| formula | symmetry | method | electronic heat capacity coefficient calculated with r2SCAN, after any correction for spin-orbit interaction [mJ/(mol K²)] |
|---|---|---|---|
| Ca₂ScO₃ | No. 71 | r²SCAN with the coupling to phonons | 5.22 |